Computed values

Q: What does DD-PBE0 on HSE06 geometries give for N on O's site next to interstitial H in cubic Y2O3 [Ia-3] (charge -1, spin 1/2, about C1 symmetry, nucleus: Y with 6 O at 2.27 to 2.35 Å, 3.76 Å from the atom with the most spin) (remark: hardly checked against measurements for such a metal; this charge is never the stable one; the orbital term is left out, and may be large; the isotropic part lacks core polarization)?
A: The isotropic HFCC of ⁸⁹Y is -31.9 MHz and the Y-89 axial HFCC b (A∥ = a_iso + 2b) is -1.60 MHz.